| compound | method | remark | shortest adatom–Ge bond length at the global-minimum site [Å] | perpendicular height over the clean surface's highest atom, in the most favorable site [Å] | net Bader charge at the lowest-energy adsorption site [e] | magnitude of the adatom's Hirshfeld magnetic moment (spin only) at the lowest-energy site [μB] |
|---|---|---|---|---|---|---|
| single silver adatom on the germanium (100)-(2×1) surface with one hydrogen atom bonded to every dimer atom | r2SCAN+rVV10 | it lies within the top layers, so is no ordinary adatom; may depend on the cell and k-mesh | 2.79 | -1.80 | 0.06 | 0.00 |